We ran r2SCAN+rVV10 on the reaction O-SiMe3* + N2O → O-SiMe2(OMe)* + N2 (oxidant's insertion; following O-H* + SiMe3(NMe2) → O-SiMe3* + HNMe2; the grafted Si is bonded to one O of the surface) on α-cristobalite SiO2(101) with 4.9 single silanols per nm² (1.63 nm² cell) and found that its Bader charge on the reacting Si atom in the transition state is 3.05 e, its Bader charge on the reacting C atom in the transition state is -0.52 e, its Bader charge on the reacting N atom in the transition state is 0.08 e and its Bader charge on the reacting O atom in the transition state is -0.59 e. We ran DFT-r2SCAN on an O atom (bonded to 1 In, 1 Ga and 1 Zn; to 2 In, 1 Ga and 1 Zn without the defect; 2.96 Å from the defect) at an O vacancy (charge +2; the missing O was bonded to 1 In and 3 Zn; nearest metals Zn at 1.9 Å, Zn at 2.1 Å, In at 2.6 Å, Zn at 2.9 Å and Ga at 3.3 Å) in amorphous InGaZnO4 (cooled at 270 K/ps) (remark: not checked against measurements; a learned potential made the glass; includes a lasting rearrangement of the glass; without the cell's charged background, about 0.2 eV higher per unit of positive charge; with the core hole its sign may differ) and found that its initial-state ΔBE(O 1s) vs. the O mean in the defect-free film is 0.09 eV and its initial-state O 1s core-level shift (CLS) from the same atom's binding energy in the pristine structure is -0.05 eV. We ran PBE0-D3(BJ)/SMD//B3LYP-D4 with no outer waters on the aqueous conversion of [Ni(C2H3O2)2(H2O)3] (distorted octahedral, triplet, ligand bound by 3 carboxyl O) to [Ni(C2H3O2)2(H2O)4] (octahedral, triplet, ligand bound by 2 carboxyl O) (balanced by liquid water; ligand, in any protonation state: acetate) (remark: not checked against measurements) and found that its Gibbs energy change under standard-state conditions at 25 °C is -0.3 kJ mol⁻¹. When the reaction NH2N(CH3)2(g) → NH2* + N(CH3)2* (dissociative adsorption; NH2 goes to the N atom and N(CH3)2 to the Ga atom) at two top atoms that surface each other across a trough (bare Ga and bare N) on clean GaN(10-10) surface (1.32 nm² slab cell) is calculated with HSE06-D3(BJ)//r2SCAN+rVV10 (remark: not checked against measurements), the binding energy before reaction (negative if bound) is -2.29 eV and the energy of the product relative to the separated reactants is -1.61 eV. When the substitutional-interstitial Rh-O pair (Rh on the Cu site) in copper [Fm-3m] (108-site supercell, pair separation 3.06 Å, 3 common host neighbors, O coordinated by 6 Cu) is calculated with DFT-r2SCAN, the closest O-Cu contact is 1.96 Å. We ran PBE0-D3(BJ)//ωB97X-D3(BJ) on the gas-phase dissociative ionization e⁻ + CrMe2 → CrMe + CH3⁺ + 2 e⁻ (remark: not checked against measurements) and found that its thermochemical threshold at 0 K is 11.93 eV. We ran DFT-r2SCAN on an O atom (neighbours Zn at 1.88 Å (which has 4 O), Zn at 1.97 Å (5 O), Zn at 2.01 Å (4 O), Ga at 2.15 Å (5 O); 3.74 Å from the defect) at interstitial H (charge -1; as H on metal; nearest metals Zn at 1.6 Å, Zn at 1.7 Å, Zn at 2.7 Å, Zn at 3.0 Å and Zn at 3.0 Å) in amorphous In-Ga-Zn oxide (In:Ga:Zn = 1:3:6) (remark: such values missed their lab check; a learned potential made the glass; usually not the lowest form at this charge) and found that its ¹⁷O quadrupolar coupling constant C_Q is 2.74 MHz and its electric field gradient asymmetry parameter is 0.73. We ran LAK with a full core hole on r2SCAN geometries on an O atom (neighbours Ga at 1.82 Å (which has 4 O), Zn at 1.98 Å (4 O), Zn at 2.04 Å (4 O), Zn at 2.13 Å (5 O)) in amorphous indium gallium zinc oxide with an atomic ratio of In:Ga:Zn = 1:1:4 (quenched sample no. 3, free of defects, convolved with a 1 eV broadening function, energies calibrated on the observed peak of ZnO) (remark: not checked against measurements; a learned potential made the glass) and found that its maximum cross-section σ_max of the 1st of 2 O K-edge absorption peaks is 1.08 Mb and its O K-edge XAS intensity at the top of peak 2 of 2 (as a cross section) is 0.86 Mb.